formula, space group, system, theory, remark, result
C_Al defect near the interface between amorphous Al2O3 and the amorphous InGaZnO4 beneath it, -, "0.1 Å into the amorphous Al2O3 from interface 2, at a site bonded to 4 O, Fermi level at the VBM of amorphous InGaZnO4, against graphite and fcc Al", HISS, one site in one model; includes a wider rearrangement of the stack; not converged with the cell's size; a hybrid's energy for a metal is a doubtful reference; not checked against measurements, formation energy of the defect with charge q = +1 2.53 eV
Zr(MeCp)2(CH3) adsorbed on Si-terminated ZrSi2(021) (axes c < a < b), -, -, rev-vdW-DF2, -, "q_ads (Bader) 0.00 e; ΔWF on adsorption, 1.53 nm² per adsorbate -1.41 eV; highest unscaled harmonic adsorbate frequency ω_max 3151 cm^-1"
H-terminated InN(0001), -, "reaction AlCl3(g) + H* → AlCl2* + HCl(g) (exchange with a surface group; the molecule's Cl atom bonds to the surface group's H atom, and the rest of the molecule stays on the surface) at a surface In atom, H coverage of 3/4 monolayer, surface supercell of 1.30 nm²", transition-state theory on rev-vdW-DF2//r2SCAN+rVV10, not checked against measurements, "decadic logarithm of the rate per available site in 1/s, from the gas phase over the barrier, at 1 Torr and 400 °C 0.0; decadic logarithm of the rate per available site in 1/s, from the gas phase over the barrier, at 1 Torr and 550 °C 0.3; decadic logarithm of the rate per available site in 1/s, from the gas phase over the barrier, at 1 Torr and 700 °C 0.5; log₁₀ of the first-order rate constant for reaction from the adsorbed state, in s⁻¹, at 400 °C 1.2; log₁₀ of the first-order rate constant for reaction from the adsorbed state, in s⁻¹, at 550 °C 3.3; log₁₀ of the first-order rate constant for reaction from the adsorbed state, in s⁻¹, at 700 °C 4.8"
B1 MgO, -, "hafnium at the magnesium position, charge 0, spin 1, about C2h symmetry, nucleus: O with 5 Mg at 2.02 to 2.18 Å and 1 Hf at 2.22 Å, 2.22 Å from the atom with the most spin, mean of 2 alike", r2SCAN on HSE06 geometries, -, ¹⁷O quadrupolar coupling constant CQ 0.40 MHz; Voronoi spin population of the atom 0.087 electrons
Rh(cod) adsorbed on Rh(100), -, "cod: 1,5-cyclooctadiene", rev-vdW-DF2, this method missed its lab check, "energy of formation from Rh(s), CH4(g) and H2(g) 6.27 eV"
anatase TiO2(101) with a fluorinated surface of 5.2 terminal and 5.2 bridging F per nm², -, "etch step *TiF2 + HF(g) → *TiF2-F + H (on 1 O) (HF splitting its H-F bond), computational cell spanning 1.16 nm² in the surface plane", transition-state theory on r2SCAN+rVV10, not checked against measurements, log base 10 of the number of barrier crossings per second per open site from the gas at 25 °C and 1 Torr -11.3; log base 10 of the number of barrier crossings per second per open site from the gas at 250 °C and 1 Torr -5.6; log base 10 of the number of barrier crossings per second per open site from the gas at 600 °C and 1 Torr -2.5; base-10 logarithm of the first-order rate constant in s⁻¹ for reaction of the adsorbed reactant at 25 °C -5.5; base-10 logarithm of the first-order rate constant in s⁻¹ for reaction of the adsorbed reactant at 250 °C 1.7
BN, F-43m, "C on B's site next to Mg on B's site, charge 0, atom: N with 1 C at 1.43 Å, 2 B at 1.55 Å and 1 Mg at 1.84 Å, 1.4 Å from the defect", r²SCAN, -, N Bader charge q (ground state) -1.83 e; Bader charge difference Δq of N (defective minus pristine crystal) 0.36 e
wurtzite AlN, P63mc, "Ag on Al's site, charge -1, spin 1/2, about C3v symmetry, nucleus: Al with 4 N at 1.86 to 1.91 Å, 1.86 Å from the atom with the most spin, mean of 3 alike", r2SCAN on HSE06 geometries, -, ²⁷Al nuclear quadrupole coupling constant (NQCC) 3.89 MHz; Voronoi spin population of the atom 0.000 electrons
wurtzite GaN, P63mc, "interstitial Ir, charge +2, spin 1/2, about Cs symmetry, nucleus: N with 1 Ir at 1.74 Å and 2 Ga at 1.90 to 2.12 Å, 1.74 Å from the atom with the most spin", r2SCAN on HSE06 geometries, this charge is never the stable one; in a test radical the isotropic part was over 25% off the all-electron value, isotropic ¹⁴N hfcc 20.3 MHz; axial part b of the ¹⁴N hyperfine interaction (A∥ = a_iso + 2b) 16.6 MHz
AlCl3 on Al/Ru-terminated RuAl(110), -, -, r2SCAN+rVV10//rev-vdW-DF2, the same calculation in rev-vdW-DF2 missed its lab check; the slab's lower magnetic state isn't used, "adsorption energy ΔE_ads (exothermic negative) -2.60 eV; energy of formation from Al(s), HCl(g) and H2(g) -5.72 eV"
gas-phase ligand exchange between InHCl2 and BH3 to form InH2Cl and BH2Cl, -, -, collision-limit rate theory on PBE0-D3(BJ)//ωB97X-D3(BJ), "not checked against measurements; no saddle was found, and the real rate may be far lower", base-10 logarithm of an upper limit to the limiting high-pressure rate constant k∞ in cm³ molecule⁻¹ s⁻¹ at 100 °C -9.7; base-10 logarithm of an upper limit to the limiting high-pressure rate constant k∞ in cm³ molecule⁻¹ s⁻¹ at 200 °C -9.5; base-10 logarithm of an upper limit to the limiting high-pressure rate constant k∞ in cm³ molecule⁻¹ s⁻¹ at 300 °C -9.4; base-10 logarithm of an upper limit to the limiting high-pressure rate constant k∞ in cm³ molecule⁻¹ s⁻¹ at 400 °C -9.4
gas-phase dissociative electron attachment e⁻ + ZnCpCl → ZnCl + Cp⁻, -, -, CCSD(T)//ωB97X-D3(BJ), not checked against measurements, thermodynamic threshold energy at 0 K 1.43 eV
one Ta adatom on the Ir(111) surface biaxially compressed by 3%, -, -, RPBE, not checked against measurements, Ea for hopping along the fast-diffusion direction 0.477 eV
reaction Si2H6* → 2 SiH3* on Ni-terminated δ-Ni2Si(100) (axes b < a < c) precovered with 2.9 PF3 per nm², -, 1.05 nm² of surface per periodic cell, harmonic transition-state theory on rev-vdW-DF2, "this method missed its lab check on clean surfaces' barriers; the layer rearranges into a higher form than its reference, and a lower one may exist; it may split as it lands; the barrier may be too high, as the path starts above the reactants' lowest state; the saddle has no imaginary mode on a rigid slab; the barrier may be too low, as DFT didn't follow the whole path; an earlier saddle may be higher", log₁₀ of the forward rate constant kf (s⁻¹) at 200 °C 3.2; log₁₀ of the forward rate constant kf (s⁻¹) at 300 °C 4.9; log₁₀ of the forward rate constant kf (s⁻¹) at 400 °C 6.1
ordered Ga0.875Al0.125As, F-43m, "zirconium at the aluminum position, ordered compound, μi set to the pure elements", HSE06, a hybrid suits this metal reservoir poorly; not checked against measurements, midgap formation energy 0.96 eV; thermodynamically stable charge state at EF = E_VBM + Eg/2 1 e; formation energy at the VBM for charge state +1 0.21 eV; formation energy at the VBM for charge state 0 1.32 eV
"F-adsorbed Ru(10-10) (θ = 8.7 F/nm², initially adsorbate-free surface)", -, "removal of one surface atom as RuF5(g), simulation cell with a 0.92 nm² cross-section parallel to the surface", r2SCAN+rVV10, not checked against measurements; an upper bound; its electronic state is in doubt; r2SCAN+rVV10's magnetism here may be an artefact, "removal energy at the easiest site found, with any ligands taken from the surface 7.86 eV"
gas-phase dissociative electron attachment e⁻ + SeH(OSiMe3) → Se(OSiMe3)⁻ + H, -, -, PBE0-D3(BJ)//ωB97X-D3(BJ), not checked against measurements, thermodynamic threshold energy at 0 K 0.95 eV
F-43m GaP host with silicon incorporated at 3.12% of the gallium lattice positions (7.7×10²⁰ cm⁻³), -, "periodic neutral impurities, r2SCAN lattice of the undoped host, spin-orbit coupling neglected", HSE06 on r2SCAN geometries, not checked against measurements, free-electron density normalized to the dopant density (n/N_dop) 1; calculated Eg (undoped host) 2.262 eV
one Sc atom filling a single Ti vacancy 1.3 Å beneath the Al-terminated (110) facet of Al3Ti, -, -, rev-vdW-DF2, this method missed its lab check on pure metals, reaction energy ΔE for host + Sc(s) → Sc-substituted host + Ti(s) 0.12 eV; segregation energy relative to the equivalent site 4.0 Å below the surface (negative if this site is favored) -0.02 eV
amorphous InGaZnO4 (cooled at 3 K/ps), -, "Ga atom (neighbours O at 1.80, 1.83 and 1.83 Å; H at 1.70 Å; nearest metal Zn at 3.16 Å; 1.7 Å from the defect) at an O vacancy holding one H (charge +1; as H on metal; the missing O was bonded to 1 In, 1 Ga and 1 Zn; nearest metals Ga at 1.9 Å, Zn at 1.9 Å, In at 2.2 Å, Ga at 3.5 Å and Ga at 3.5 Å)", HSE06 on r2SCAN geometries, such values missed their lab check; a learned potential made the glass, ⁷¹Ga QCC (C_Q) 13.2 MHz; EFG asymmetry parameter η 0.63
N in place of O at the head-to-tail 90° domain wall on (101) in tetragonal PbTiO3, -, "charge -1, defect at (0, 0.5, 0.5) of the non-polar parent's cell, one defect per 89 Å² of wall", PBEsol on r2SCAN+rVV10 geometries, "not checked against measurements; the periodic cell distorts the wall's potential step; uncorrected for its images' field, which can attract the wall", energy of attraction between the defect and the domain wall (negative if they repel) 0.102 eV; absolute energy difference between the two domains 0.049 eV
Al(CH3)2Cl2 adsorbed on Al/Cu-terminated η2-CuAl(001) (axes b < c < a), -, -, rev-vdW-DF2, "some starts fell apart, so it may be short-lived", "shortest Cl-Al distance (adsorbate Cl, surface Al) 2.38 Å; Al–C bond length in the adsorbate 1.95 Å; Al–Cl bond length in the adsorbate 2.33 Å"
ZB AsGa, -, "interstitial hydrogen atom next to copper at the gallium position, C3v-symmetric defect, net charge -1", RPBE at r2SCAN's lattice, -, "H–As bond length at the defect (64-site supercell, single k-point) 1.552 Å"
"vacancy-compensated Er-doped Pca2₁ Hf0.5Zr0.5O2, Er on 6.25% of cation sites and vacancies on 1.56% of O sites", -, "(111) layer under equibiaxial strain of -2%, one Hf15Zr15Er2O63 special quasi-random cell, domain-wall-free polarization reversal through the tetragonal phase", r2SCAN+rVV10, this method missed its lab check; real films switch at far lower fields, "theoretical intrinsic coercivity from the steepest slope of the polarization-reversal path, forward 8.6 MV/cm; backward-switching intrinsic Ec, from the steepest gradient of the energy–polarization path 8.0 MV/cm"
amorphous indium gallium zinc oxide with an atomic ratio of In:Ga:Zn = 1:4:1, -, "O atom (bonded to 1 Ga and 2 Zn at 1.84 to 1.91 Å), pristine structure from quench run 8", r2SCAN with semicore states, such values missed their lab check; a learned potential made the glass, NQCC C_Q for ¹⁷O 4.45 MHz
bilayer of α-In2Se3-type Al2Te3 (fourfold side down) on α-In2Se3-type Al2Te3 (fourfold side up) midway between AcBbA BaAcB and AcBbA CbBaC stacking, -, "anion positions in capital letters, lowest atomic plane first", LDA, not checked against measurements, energy relative to AcBbA BaAcB stacking 17.48 meV per unit cell; interlayer separation measured between the facing planes of atoms 3.528 Å
a-In-Ga-O (cation ratio In:Ga = 2:1), -, "O atom (bonded to 1 In and 3 Ga; to 1 In and 2 Ga without the defect; 3.89 Å from the defect) at interstitial H (charge -1; as a hydroxyl; nearest metals In at 2.4 Å, In at 2.5 Å, In at 2.5 Å, In at 2.9 Å and Ga at 3.2 Å)", LAK on r2SCAN geometries, "such values missed their lab check; a learned potential made the glass; it may ionize in a larger cell; metals trap two of the electrons, and in HSE06 such forms are almost never as stable as charge +1; includes a lasting rearrangement of the glass", NQCC C_Q for ¹⁷O 3.34 MHz
ordered Hf0.5Zr0.5O2, Pc, "gallium at the hafnium position next to aluminum at the hafnium position, polar orthorhombic phase, Hf and Zr in alternate (001) planes, charge -1, spin 1/2, about C1 symmetry, nucleus: O with 1 Al at 1.85 Å and 1 Zr at 2.22 Å, with the most spin", HSE06, this charge is never the stable one, isotropic part of the ¹⁷O hyperfine tensor -48.2 MHz; uniaxial hyperfine constant b of the oxygen-17 nucleus (A∥ = a + 2b) -113 MHz; ¹⁷O quadrupolar coupling constant CQ -12.0 MHz; EFG asymmetry parameter η 0.50; Voronoi spin population of the atom 0.727 electrons; PAW-sphere s spin population of the atom 0.011 electrons
reaction Ta(NH2)Cp2* → TaCp2(NH)* + H* on N-terminated ε-TaN(10-11), -, -, harmonic transition-state theory on r2SCAN+rVV10//rev-vdW-DF2, the same calculation in rev-vdW-DF2 missed its lab check on barriers, log₁₀ of the forward rate constant kf (s⁻¹) at 200 °C 2.0; log₁₀ of the forward rate constant kf (s⁻¹) at 300 °C 4.1; log₁₀ of the forward rate constant kf (s⁻¹) at 400 °C 5.5; log10 of the backward rate constant in site⁻¹ s⁻¹ at 300 °C and unit coverages -9.4
amorphous HfO2 on an amorphous In3GaZn2O8 substrate, -, Ga atom (bonded to 4 O at 1.85 to 1.87 Å; 3.8 Å from the defect's centre; 3.6 Å into the amorphous In3GaZn2O8 from the interface) at an O vacancy with added 2 H (charge +2; 1.3 Å into the amorphous In3GaZn2O8 from the interface) in a stack, HSE06, one small model of the interface, q_IAO(Ga) in the ground state 1.05 e
Ge-I, -, "substitutional carbon next to substitutional carbon, overall spin moment 1 μB when the defect charge is -1, 0 μB when it is -2", r²SCAN, the spin is unsure; the pair isn't bound at some charges; one charge would lose its carrier to a band; such energies were too low in their lab check, "vertical absorption energy for exciting an electron from the defect at charge -2 to the conduction band 0.05 eV; vertical transition energy for radiative hole capture, initial charge state -2 0.39 eV"
Ni at the Rh(111)/α-quartz SiO2(0001) coincidence interface with O-terminated SiO2, -, "solute coverage 1 atom per 0.81 nm², 13:4 coincidence cell, 13.9° rotation, SiO2 strained -1.5% and -1.5%", r²SCAN, "not checked against measurements; an idealized interface, with no sites tried inside the SiO2", "impurity segregation energy from substitutional solution in bulk rhodium, energetically most favourable site (negative if bound) -1.14 eV"